the second intermediate in the aqueous cleavage of the Sn-O bond of Sn(OH)3-OSn(OH)3 (a cluster model of SnO2) by H3PO4, no further explicit waters, etchant at 1 mol/L, a path on which the metal first binds the new group; at this point: with the bond whole and a new group other than water on the metal
functional: ωB97M-V/SMD//B3LYP-D4
Sn-O Wiberg bond order (bond to the leaving group): 0.35
intrinsic atomic orbital charge on the central Sn: 1.98 e
intrinsic atomic orbital charge on the leaving O: -0.84 e

intermediate of HF/H3O⁺-mediated Sn-O bond scission in Sn(OH)-OSnOH, a cluster model of SnO, in aqueous solution, 3 further explicit waters, etchant at 1 mol/L, its parts already together, a path on which the metal first binds the new group; at this point: with the bond whole and a new group other than water on the metal
functional: ωB97M-V/SMD//B3LYP-D4
Sn-O Wiberg bond order (bond to the leaving group): 0.44
intrinsic atomic orbital charge on the central Sn: 1.17 e
intrinsic atomic orbital charge on the leaving O: -0.85 e
Sn-F Wiberg bond order (new bond): 0.43

TS1 for Sn–O cleavage by HF in the SnO cluster model Sn(OH)-OSnOH in aqueous solution, 3 further explicit waters, etchant at 1 mol/L, a path on which the metal first binds the new group; at this point: Sn-F forms
functional: ωB97M-V/SMD//B3LYP-D4
Sn-O Wiberg bond order (bond to the leaving group): 0.47
intrinsic atomic orbital charge on the central Sn: 1.16 e
intrinsic atomic orbital charge on the leaving O: -0.87 e
Sn-F Wiberg bond order (forming bond): 0.12